Computed values

Fr2NaScCl6 (space group Fm-3m) was studied in r2SCAN+rVV10, where its mean Bader basin volume (Fr) equals 40.1 Å³, its mean Bader basin volume (Na) equals 8.9 Å³, its mean Bader basin volume (Sc) equals 9.6 Å³ and its mean Bader basin volume (Cl) equals 31.6 Å³. Rb₂SnO₂ (space group P2₁2₁2₁) was studied in DFT-r2SCAN, where its mean Bader basin volume (Rb) equals 27.7 Å³, its mean Bader basin volume (Sn) equals 31.3 Å³ and its mean Bader basin volume (O) equals 17.8 Å³. YInO3 (space group P63cm) was studied in DFT-r2SCAN, where its mean Bader basin volume (Y) equals 12.5 Å³, its mean Bader basin volume (In) equals 13.5 Å³ and its mean Bader basin volume (O) equals 14.7 Å³. Mg₅HfIn₆ (space group Immm) was studied in DFT-r2SCAN, where its mean Bader basin volume (Mg) equals 7.8 Å³, its mean Bader basin volume (Hf) equals 21.6 Å³ and its mean Bader basin volume (In) equals 34.1 Å³. Within DFT-r2SCAN, ScHfFe₂ (space group P4/mmm) is found to have a mean Bader basin volume (Sc) of 11.4 Å³, a mean Bader basin volume (Hf) of 14.7 Å³ and a mean Bader basin volume (Fe) of 19.6 Å³. Within DFT-r2SCAN, orthorhombic lutetium molybdate is found to have a mean Bader basin volume (Lu) of 12.1 Å³, a mean Bader basin volume (Mo) of 11.5 Å³ and a mean Bader basin volume (O) of 19.3 Å³. Within r2SCAN+U, Sr₂Co(SeO₃)₃ (space group P1̄) is found to have a mean Bader basin volume (Sr) of 17.1 Å³, a mean Bader basin volume (Co) of 9.6 Å³, a mean Bader basin volume (Se) of 16.1 Å³ and a mean Bader basin volume (O) of 15.0 Å³. Within r2SCAN+U, Ca₂NiRuO₆ (space group C2/m) is found to have a mean Bader basin volume (Ca) of 11.6 Å³, a mean Bader basin volume (Ni) of 8.2 Å³, a mean Bader basin volume (Ru) of 9.2 Å³ and a mean Bader basin volume (O) of 12.1 Å³. MgPdO₃ (space group R3c) was studied in DFT-r2SCAN, where its mean Bader basin volume (Mg) equals 4.5 Å³, its mean Bader basin volume (Pd) equals 11.3 Å³ and its mean Bader basin volume (O) equals 12.0 Å³. Sc₈As₄PS₃ (space group R3̄m) was studied in DFT-r2SCAN, where its mean Bader basin volume (Sc) equals 10.9 Å³, its mean Bader basin volume (As) equals 28.9 Å³, its mean Bader basin volume (P) equals 27.8 Å³ and its mean Bader basin volume (S) equals 25.9 Å³. BaPdGe₂ (space group Pmmn) was studied in DFT-r2SCAN, where its mean Bader basin volume (Ba) equals 28.6 Å³, its mean Bader basin volume (Pd) equals 22.6 Å³ and its mean Bader basin volume (Ge) equals 22.9 Å³. Sr₂Pt₄InAl₃ (space group P4̄m2) was studied in DFT-r2SCAN, where its mean Bader basin volume (Sr) equals 17.9 Å³, its mean Bader basin volume (Pt) equals 31.5 Å³, its mean Bader basin volume (In) equals 19.3 Å³ and its mean Bader basin volume (Al) equals 8.2 Å³. Sr2Cu4GaGe3 (space group P-4m2) was studied in DFT-r2SCAN, where its mean Bader basin volume (Sr) equals 17.8 Å³, its mean Bader basin volume (Cu) equals 16.2 Å³, its mean Bader basin volume (Ga) equals 18.3 Å³ and its mean Bader basin volume (Ge) equals 21.5 Å³. Within DFT-r2SCAN, TiAu₄Zn (space group C2/m) is found to have a mean Bader basin volume (Ti) of 9.7 Å³, a mean Bader basin volume (Au) of 19.7 Å³ and a mean Bader basin volume (Zn) of 11.4 Å³. Mg₄Au₅Al (space group P4/mmm) was studied in DFT-r2SCAN, where its mean Bader basin volume (Mg) equals 5.7 Å³, its mean Bader basin volume (Au) equals 28.4 Å³ and its mean Bader basin volume (Al) equals 7.2 Å³. Within DFT-r2SCAN, Li3Rh2Al4 (space group P-3m1) is found to have a mean Bader basin volume (Li) of 3.2 Å³, a mean Bader basin volume (Rh) of 34.2 Å³ and a mean Bader basin volume (Al) of 11.4 Å³. Within DFT-r2SCAN, wurtzite-stannite Cu₂CdSiSe₄ is found to have a mean Bader basin volume (Cu) of 15.4 Å³, a mean Bader basin volume (Cd) of 21.2 Å³, a mean Bader basin volume (Si) of 9.3 Å³ and a mean Bader basin volume (Se) of 29.5 Å³. TaCrPt₁₄ (space group P4/mmm) was studied in DFT-r2SCAN, where its mean Bader basin volume (Ta) equals 11.2 Å³, its mean Bader basin volume (Cr) equals 9.3 Å³ and its mean Bader basin volume (Pt) equals 16.0 Å³. Within r2SCAN+rVV10, C22H26F6N6O8PtS2 (space group P-1) is found to have a mean Bader basin volume (N) of 13.7 Å³, a mean Bader basin volume (H) of 5.5 Å³, a mean Bader basin volume (Pt) of 20.7 Å³, a mean Bader basin volume (C) of 9.2 Å³, a mean Bader basin volume (O) of 16.8 Å³ and a mean Bader basin volume (S) of 4.8 Å³. LiN₃·H₂O (space group P6₃/mcm) was studied in DFT-r2SCAN, where its mean Bader basin volume (Li) equals 3.2 Å³, its mean Bader basin volume (O) equals 17.8 Å³, its mean Bader basin volume (N) equals 13.9 Å³ and its mean Bader basin volume (H) equals 2.1 Å³. SrCu₂Zn₃ (space group Cmcm) was studied in DFT-r2SCAN, where its mean Bader basin volume (Sr) equals 19.9 Å³, its mean Bader basin volume (Cu) equals 16.1 Å³ and its mean Bader basin volume (Zn) equals 17.9 Å³. Li₂Cu₂O(SO₄)₂ (space group P4₂/m) was studied in r2SCAN+U, where its mean Bader basin volume (Li) equals 3.1 Å³, its mean Bader basin volume (Cu) equals 10.9 Å³, its mean Bader basin volume (S) equals 3.4 Å³ and its mean Bader basin volume (O) equals 15.5 Å³. Within r2SCAN+rVV10, Ba₃Au₂P₄ (space group C2/m) is found to have a mean Bader basin volume (Ba) of 25.8 Å³, a mean Bader basin volume (Au) of 25.7 Å³ and a mean Bader basin volume (P) of 23.2 Å³. Th(SeO₃)(SeO₄) (space group P2₁/c) was studied in DFT-r2SCAN, where its mean Bader basin volume (Th) equals 17.0 Å³, its mean Bader basin volume (Se) equals 12.1 Å³ and its mean Bader basin volume (O) equals 14.8 Å³. Within DFT-r2SCAN, TlPt₂Se₃ (space group P3̄m1) is found to have a mean Bader basin volume (Tl) of 28.4 Å³, a mean Bader basin volume (Pt) of 19.8 Å³ and a mean Bader basin volume (Se) of 25.7 Å³. Ni₂RuZnN (space group P4/mmm) was studied in DFT-r2SCAN, where its mean Bader basin volume (Ni) equals 10.7 Å³, its mean Bader basin volume (Ru) equals 14.8 Å³, its mean Bader basin volume (Zn) equals 12.0 Å³ and its mean Bader basin volume (N) equals 7.4 Å³. Ca₃MgRh₈ (space group R3m) was studied in DFT-r2SCAN, where its mean Bader basin volume (Ca) equals 12.4 Å³, its mean Bader basin volume (Mg) equals 6.4 Å³ and its mean Bader basin volume (Rh) equals 20.3 Å³. Within r2SCAN+rVV10, K₂Li₄BiSb (space group Pmm2) is found to have a mean Bader basin volume (K) of 25.5 Å³, a mean Bader basin volume (Li) of 4.5 Å³, a mean Bader basin volume (Bi) of 77.5 Å³ and a mean Bader basin volume (Sb) of 75.3 Å³. MnTi₅(PO₄)₆ (space group P1) was studied in r2SCAN+U, where its mean Bader basin volume (Mn) equals 10.0 Å³, its mean Bader basin volume (Ti) equals 8.5 Å³, its mean Bader basin volume (P) equals 2.8 Å³ and its mean Bader basin volume (O) equals 15.4 Å³. Sr₂IrAu₃Ga₄ (space group P4̄m2) was studied in DFT-r2SCAN, where its mean Bader basin volume (Sr) equals 18.2 Å³, its mean Bader basin volume (Ir) equals 24.6 Å³, its mean Bader basin volume (Au) equals 26.4 Å³ and its mean Bader basin volume (Ga) equals 16.2 Å³. Within DFT-r2SCAN, Au₄GeBi (space group F4̄3m) is found to have a mean Bader basin volume (Au) of 19.8 Å³, a mean Bader basin volume (Ge) of 20.4 Å³ and a mean Bader basin volume (Bi) of 23.9 Å³. Within DFT-r2SCAN, Y₆SnP₂Se₃ (space group C2/m) is found to have a mean Bader basin volume (Y) of 16.0 Å³, a mean Bader basin volume (Sn) of 38.5 Å³, a mean Bader basin volume (P) of 31.8 Å³ and a mean Bader basin volume (Se) of 33.0 Å³.